Calculated properties

- LuCuSe₂ in Pnma: AM05 theoretical lowest direct bandgap 1.314 eV
- MgSO₄ in Pmn2₁: DFT (PBEsol) theoretical lowest direct bandgap 5.860 eV